compound	system	functional	remark	result
a-InGaZnO$_{4}$ model prepared by cooling at 270 K/ps	O atom (bonded to 2 In, 1 Ga and 1 Zn; 3.48 Å from the defect) at an O vacancy (charge 0; the missing O was bonded to 2 Ga and 1 Zn; nearest metals Zn at 1.6 Å, Ga at 1.8 Å, Ga at 1.8 Å, Zn at 3.2 Å and In at 3.4 Å)	DFT-r2SCAN	such values missed their lab check; a learned potential made the glass	¹⁷O quadrupole coupling C_Q (eQV_zz/h) -2.42 MHz; η$_{Q}$ 0.72
clean GaN(000$\bar{1}$)-(2×2) with Ga adatoms	reaction NH3(g) → NH2* + H* (dissociative adsorption; NH2 goes to the Ga adatom and H to the N rest atom) at an adatom and the nearest rest atom (bare Ga and bare N), 1.05 nm² surface cell	HSE06-D3(BJ)//r²SCAN+rVV10	not checked against measurements	adsorption energy before reaction (negative if bound) -1.50 eV; reaction energy from separated reactants to product -3.01 eV